Simulation summary

The etch step (*Ge)(*GeH)2Ge• + CF4(g) → (*Ge)(*GeH)2GeF + CF3(g) (the dangling bond taking F from CF4) on hydrogen-terminated germanium (110) with one Ge-H bond per top-layer atom (in-plane cell area of 1.36 nm²) was studied in transition-state theory on r²SCAN+rVV10 (remark: this method missed its lab check on barriers; semilocal DFT tends to lower or remove radicals' barriers), where its log10 of the forward rate per vacant site (s⁻¹) from the gas at a reactant partial pressure of 1 Torr and 25 °C equals -19.1, its log10 of the forward rate per vacant site (s⁻¹) from the gas at a reactant partial pressure of 1 Torr and 250 °C equals -9.3, its log10 of the forward rate per vacant site (s⁻¹) from the gas at a reactant partial pressure of 1 Torr and 600 °C equals -3.9 and its log10 of the rate constant in s⁻¹ for passage from the adsorbed state through the TS at 25 °C equals -10.9.
Within transition-state theory on r²SCAN+rVV10, the reaction O-MoCl4* + H2O2 → O-MoCl3(OOH)* + HCl (co-reactant's ligand exchange; following O-H* + MoCl5 → O-MoCl4* + HCl; the grafted Mo is bonded to one O of the surface) on OH-terminated α-cristobalite SiO₂(101), 4.9 single SiOH/nm² (surface supercell of 1.63 nm²) (remark: this method missed its lab check on barriers; a lower path may exist; the products lie above the transition state; the saddle may be that of another motion) is found to have a log10 of the rate in s⁻¹ per unoccupied site for gas-phase reactant at 1 Torr crossing the barrier at 200 °C of 4.9, a log10 of the rate in s⁻¹ per unoccupied site for gas-phase reactant at 1 Torr crossing the barrier at 300 °C of 4.3, a log10 of the rate in s⁻¹ per unoccupied site for gas-phase reactant at 1 Torr crossing the barrier at 400 °C of 3.9, a common logarithm of the rate constant in s⁻¹ for the adsorbed reactant to cross the barrier at 100 °C of 3.6, a common logarithm of the rate constant in s⁻¹ for the adsorbed reactant to cross the barrier at 200 °C of 5.8 and a common logarithm of the rate constant in s⁻¹ for the adsorbed reactant to cross the barrier at 300 °C of 7.2.